With harmonic transition-state theory on rev-vdW-DF2, we obtain for HI* + O* → OH* + I* on the silicon-terminated (111) surface of CoSi2 (remark: this method missed its lab check on barriers) a log10 k_fwd (s⁻¹ per site, unit coverages) at 200 °C of 12.4, a log10 k_fwd (s⁻¹ per site, unit coverages) at 300 °C of 12.5, a log10 k_fwd (s⁻¹ per site, unit coverages) at 400 °C of 12.6 and a log10 of the reverse rate constant in s⁻¹ at 300 °C, per site at unit coverages of -1.4.

Calculations on the reaction AlCpI* → AlI* + (Cp)* on Al/Sc-terminated Al3Sc(111) with harmonic transition-state theory on r2SCAN+rVV10//rev-vdW-DF2 (remark: the same calculation in rev-vdW-DF2 missed its lab check on barriers) yield a decadic logarithm of the forward rate coefficient in s⁻¹ at 200 °C of 9.4, a decadic logarithm of the forward rate coefficient in s⁻¹ at 300 °C of 9.8, a decadic logarithm of the forward rate coefficient in s⁻¹ at 400 °C of 10.1 and a log10 of the reverse rate constant in s⁻¹ at 300 °C, per site at unit coverages of 5.3.

With harmonic transition-state theory on optB88-vdW//rev-vdW-DF2, we obtain for the reaction MoO2(acac)2* → MoO2(CH3C(O)CHC(CH2)O)(acac)* + H* on Mo(321) (acac: acetylacetonate) (remark: the same calculation in rev-vdW-DF2 missed its lab check on barriers) a decadic logarithm of the forward rate coefficient in s⁻¹ at 200 °C of 11.7, a decadic logarithm of the forward rate coefficient in s⁻¹ at 300 °C of 11.9, a decadic logarithm of the forward rate coefficient in s⁻¹ at 400 °C of 12.1, a log10 of the reverse rate constant in s⁻¹ at 300 °C, per site at unit coverages of -2.2 and a log₁₀ of the surface reaction probability per collision from the gas phase at 300 °C of 0.0.

With harmonic transition-state theory on RPBE//rev-vdW-DF2, we obtain for CH3Br(ads) → CH3(ads) + Br(ads) on TiSi(210) (Si termination, b < c < a setting) a decadic logarithm of the forward rate coefficient in s⁻¹ at 200 °C of 2.8, a decadic logarithm of the forward rate coefficient in s⁻¹ at 300 °C of 4.5, a decadic logarithm of the forward rate coefficient in s⁻¹ at 400 °C of 5.7, a log10 of the reverse rate constant in s⁻¹ at 300 °C, per site at unit coverages of -2.4 and a log₁₀ of the surface reaction probability per collision from the gas phase at 300 °C of -9.2.

With harmonic transition-state theory on rev-vdW-DF2, we obtain for the reaction Ti(N(CH3)2)3(Cp)* + H* → Ti(N(CH3)2)2(Cp)* + HN(CH3)2* on Al-terminated γ-TiAl(110) (remark: this method missed its lab check on barriers; only an estimate, as no saddle converged) a log10 k_fwd (s⁻¹ per site, unit coverages) at 200 °C of -1.0, a log10 k_fwd (s⁻¹ per site, unit coverages) at 300 °C of 1.3, a log10 k_fwd (s⁻¹ per site, unit coverages) at 400 °C of 2.9 and a log10 of the reverse rate constant in s⁻¹ at 300 °C, per site at unit coverages of -7.0.

Calculations on *Ti(CH3)2 + *H → *Ti(CH3) + *CH4 on the mixed N/Ti-terminated TiN(100) surface with harmonic transition-state theory on optB88-vdW//rev-vdW-DF2 (remark: the same calculation in rev-vdW-DF2 missed its lab check on barriers; a lower minimum lies just before the saddle; only an estimate, as no saddle converged) yield a log10 k_fwd (s⁻¹ per site, unit coverages) at 200 °C of 8.4, a log10 k_fwd (s⁻¹ per site, unit coverages) at 300 °C of 9.7 and a log10 k_fwd (s⁻¹ per site, unit coverages) at 400 °C of 10.6.

Calculations on I loss from cyclic CH(SiI2)CHCHCHCH* to cyclic CH(SiI)CHCHCHCH* and adsorbed I on Si-terminated TaSi2(10-12) with harmonic transition-state theory on RPBE//rev-vdW-DF2 (remark: the surface itself rearranges) yield a decadic logarithm of the forward rate coefficient in s⁻¹ at 200 °C of 10.0, a decadic logarithm of the forward rate coefficient in s⁻¹ at 300 °C of 10.5, a decadic logarithm of the forward rate coefficient in s⁻¹ at 400 °C of 10.8 and a log10 of the reverse rate constant in s⁻¹ at 300 °C, per site at unit coverages of 7.1.

With harmonic transition-state theory on r2SCAN+rVV10//rev-vdW-DF2, we obtain for the reaction AlH3(N(CH3)3)* → AlH3* + N(CH3)3* on Al-terminated θ-CuAl2(001) precovered with 8.2 Cl per nm² (A = 1.46 nm²) (remark: the same calculation in rev-vdW-DF2 missed its lab check on clean surfaces' barriers; the surface itself rearranges; no saddle, and the path may rise further; may be too fast, as any rise to the separated fragments isn't counted) a decadic logarithm of the forward rate coefficient in s⁻¹ at 200 °C of -1.3, a decadic logarithm of the forward rate coefficient in s⁻¹ at 300 °C of 1.4 and a decadic logarithm of the forward rate coefficient in s⁻¹ at 400 °C of 3.4.

With harmonic transition-state theory on optB88-vdW//rev-vdW-DF2, we obtain for the elementary step CHCHC* + * → CCHC* + H* on Ir(211) (remark: the same calculation in rev-vdW-DF2 missed its lab check on barriers) a decadic logarithm of the forward rate coefficient in s⁻¹ at 200 °C of 0.6, a decadic logarithm of the forward rate coefficient in s⁻¹ at 300 °C of 2.8, a decadic logarithm of the forward rate coefficient in s⁻¹ at 400 °C of 4.4 and a log10 of the reverse rate constant in s⁻¹ at 300 °C, per site at unit coverages of 5.1.

With harmonic transition-state theory on optB88-vdW//rev-vdW-DF2, we obtain for the surface reaction Pt(CH2CHCH2)* → Pt(CH2CHCH)* + H* on the Si-terminated PtSi(011) surface (axes b < a < c) (remark: the same calculation in rev-vdW-DF2 missed its lab check on barriers; the barrier may be too low, as DFT didn't follow the whole path) a decadic logarithm of the forward rate coefficient in s⁻¹ at 200 °C of 2.7, a decadic logarithm of the forward rate coefficient in s⁻¹ at 300 °C of 4.5, a decadic logarithm of the forward rate coefficient in s⁻¹ at 400 °C of 5.7 and a log10 of the reverse rate constant in s⁻¹ at 300 °C, per site at unit coverages of 3.6.

With harmonic transition-state theory on r2SCAN+rVV10//rev-vdW-DF2, we obtain for the process Al(acac)I_ad → AlI_ad + acac_ad on RhAl(110) (mixed Al/Rh termination) (acac: acetylacetonate) (remark: the same calculation in rev-vdW-DF2 missed its lab check on barriers; a pose with a barely broken bond is lower) a decadic logarithm of the forward rate coefficient in s⁻¹ at 200 °C of -7.1, a decadic logarithm of the forward rate coefficient in s⁻¹ at 300 °C of -3.6 and a decadic logarithm of the forward rate coefficient in s⁻¹ at 400 °C of -1.1.

Calculations on the reaction ZrCl* → Zr* + Cl* on Si-terminated ZrSi2(021) (axes c < a < b) with harmonic transition-state theory on rev-vdW-DF2 (remark: this method missed its lab check on barriers) yield a decadic logarithm of the forward rate coefficient in s⁻¹ at 200 °C of -1.9, a decadic logarithm of the forward rate coefficient in s⁻¹ at 300 °C of 0.5, a decadic logarithm of the forward rate coefficient in s⁻¹ at 400 °C of 2.3 and a log10 of the reverse rate constant in s⁻¹ at 300 °C, per site at unit coverages of 6.9.

With harmonic transition-state theory on rev-vdW-DF2, we obtain for the reaction Ru(EtCp)2* + O* → Ru(cyclo[C(CH2CH2)CHCHCHCH])(EtCp)* + OH* on Ru(10-11) (remark: this method missed its lab check on barriers) a log10 k_fwd (s⁻¹ per site, unit coverages) at 200 °C of -3.0, a log10 k_fwd (s⁻¹ per site, unit coverages) at 300 °C of -0.4, a log10 k_fwd (s⁻¹ per site, unit coverages) at 400 °C of 1.4 and a log10 of the reverse rate constant in s⁻¹ at 300 °C, per site at unit coverages of -17.5.

Calculations on Al(CH3)2* dissociation into Al(CH3)* and CH3* on Rh(111) with harmonic transition-state theory on rev-vdW-DF2 (remark: this method missed its lab check on barriers; no saddle was found on the path) yield a decadic logarithm of the forward rate coefficient in s⁻¹ at 200 °C of 12.9, a decadic logarithm of the forward rate coefficient in s⁻¹ at 300 °C of 13.0, a decadic logarithm of the forward rate coefficient in s⁻¹ at 400 °C of 13.0 and a log10 of the reverse rate constant in s⁻¹ at 300 °C, per site at unit coverages of 10.8.

With harmonic transition-state theory on r2SCAN+rVV10//rev-vdW-DF2, we obtain for the dissociation of SiI2N(C(CH3)(NCH3))(CH3)* into Me-amd* and SiI2* on the Ni-terminated δ-Ni2Si(100) surface (axes b < a < c) (Me-amd: N,N'-dimethylacetamidinate) (remark: the same calculation in rev-vdW-DF2 missed its lab check on barriers; the barrier may be too low, as DFT didn't follow the whole path) a decadic logarithm of the forward rate coefficient in s⁻¹ at 200 °C of 10.5, a decadic logarithm of the forward rate coefficient in s⁻¹ at 300 °C of 11.0 and a decadic logarithm of the forward rate coefficient in s⁻¹ at 400 °C of 11.3.

With harmonic transition-state theory on r2SCAN+rVV10//rev-vdW-DF2, we obtain for the reaction Ti(N(CH3)2)Cl2* → TiCl2* + N(CH3)2* on Si/Ti-terminated C54-TiSi2(131) (axes a < b < c) (remark: the same calculation in rev-vdW-DF2 missed its lab check on barriers) a decadic logarithm of the forward rate coefficient in s⁻¹ at 200 °C of -1.8, a decadic logarithm of the forward rate coefficient in s⁻¹ at 300 °C of 0.6, a decadic logarithm of the forward rate coefficient in s⁻¹ at 400 °C of 2.2 and a log10 of the reverse rate constant in s⁻¹ at 300 °C, per site at unit coverages of 2.6.

With harmonic transition-state theory on optB88-vdW//rev-vdW-DF2, we obtain for the reaction Ni(EtCp)* → Ni* + (EtCp)* on Al/Ni-terminated NiAl(110) (remark: the same calculation in rev-vdW-DF2 missed its lab check on barriers) a decadic logarithm of the forward rate coefficient in s⁻¹ at 200 °C of -5.5, a decadic logarithm of the forward rate coefficient in s⁻¹ at 300 °C of -2.2, a decadic logarithm of the forward rate coefficient in s⁻¹ at 400 °C of 0.0 and a log10 of the reverse rate constant in s⁻¹ at 300 °C, per site at unit coverages of 11.1.

Calculations on the elementary step CH3CH2CH2CH* + * → CH3CH2CH2C* + H* on Ni(111) with harmonic transition-state theory on RPBE//rev-vdW-DF2 yield a decadic logarithm of the forward rate coefficient in s⁻¹ at 200 °C of 13.0, a decadic logarithm of the forward rate coefficient in s⁻¹ at 300 °C of 13.1, a decadic logarithm of the forward rate coefficient in s⁻¹ at 400 °C of 13.1 and a log10 of the reverse rate constant in s⁻¹ at 300 °C, per site at unit coverages of 7.6.

Calculations on CoH(PF3)4(ads) → Co(PF3)4(ads) + H(ads) on CoAl(110) with mixed Al/Co termination with harmonic transition-state theory on r2SCAN+rVV10//rev-vdW-DF2 (remark: the same calculation in rev-vdW-DF2 missed its lab check on barriers; the slab's lower magnetic state isn't used) yield a decadic logarithm of the forward rate coefficient in s⁻¹ at 200 °C of 10.3, a decadic logarithm of the forward rate coefficient in s⁻¹ at 300 °C of 10.9, a decadic logarithm of the forward rate coefficient in s⁻¹ at 400 °C of 11.2, a log10 of the reverse rate constant in s⁻¹ at 300 °C, per site at unit coverages of -7.0 and a log₁₀ of the surface reaction probability per collision from the gas phase at 300 °C of -1.7.

With harmonic transition-state theory on RPBE//rev-vdW-DF2, we obtain for the reaction AlH(Cp)* → AlH* + (Cp)* on Al-terminated Al3Ti(110) (remark: the saddle has no imaginary mode on a rigid slab) a decadic logarithm of the forward rate coefficient in s⁻¹ at 200 °C of 6.4, a decadic logarithm of the forward rate coefficient in s⁻¹ at 300 °C of 7.5, a decadic logarithm of the forward rate coefficient in s⁻¹ at 400 °C of 8.3 and a log10 of the reverse rate constant in s⁻¹ at 300 °C, per site at unit coverages of 10.1.

With harmonic transition-state theory on rev-vdW-DF2, we obtain for the surface reaction NiCl2(ads) + SiH3(ads) → NiCl(ads) + SiH3Cl(ads) on Ni/Si-terminated NiSi(111) (remark: this method missed its lab check on barriers; a lower minimum lies just before the saddle; further bonds break past the saddle) a log10 k_fwd (s⁻¹ per site, unit coverages) at 200 °C of 7.3, a log10 k_fwd (s⁻¹ per site, unit coverages) at 300 °C of 8.5 and a log10 k_fwd (s⁻¹ per site, unit coverages) at 400 °C of 9.1.

With harmonic transition-state theory on optB88-vdW//rev-vdW-DF2, we obtain for the decomposition of C2H4* into CH2CH* and H* over the Mo/Si-terminated (110) facet of MoSi2 in its tetragonal phase (remark: the same calculation in rev-vdW-DF2 missed its lab check on barriers) a decadic logarithm of the forward rate coefficient in s⁻¹ at 200 °C of 8.1, a decadic logarithm of the forward rate coefficient in s⁻¹ at 300 °C of 9.0, a decadic logarithm of the forward rate coefficient in s⁻¹ at 400 °C of 9.7, a log10 of the reverse rate constant in s⁻¹ at 300 °C, per site at unit coverages of 8.7 and a log₁₀ of the surface reaction probability per collision from the gas phase at 300 °C of 0.0.

With harmonic transition-state theory on r2SCAN+rVV10//rev-vdW-DF2, we obtain for the elementary step SiH2Cl2* + * → SiH2Cl* + Cl* on Mo3Si(110) with Si termination (remark: the same calculation in rev-vdW-DF2 missed its lab check on barriers) a decadic logarithm of the forward rate coefficient in s⁻¹ at 200 °C of 9.3, a decadic logarithm of the forward rate coefficient in s⁻¹ at 300 °C of 9.8, a decadic logarithm of the forward rate coefficient in s⁻¹ at 400 °C of 10.3, a log10 of the reverse rate constant in s⁻¹ at 300 °C, per site at unit coverages of 11.5 and a log₁₀ of the surface reaction probability per collision from the gas phase at 300 °C of 0.0.

Calculations on bond cleavage in CH2NH* yielding CHNH* + H* on ε-TaN(10-11) terminated by N atoms with harmonic transition-state theory on rev-vdW-DF2 (remark: this method missed its lab check on barriers) yield a decadic logarithm of the forward rate coefficient in s⁻¹ at 200 °C of 8.1, a decadic logarithm of the forward rate coefficient in s⁻¹ at 300 °C of 8.9, a decadic logarithm of the forward rate coefficient in s⁻¹ at 400 °C of 9.5, a log10 of the reverse rate constant in s⁻¹ at 300 °C, per site at unit coverages of 2.7 and a log₁₀ of the surface reaction probability per collision from the gas phase at 300 °C of 0.0.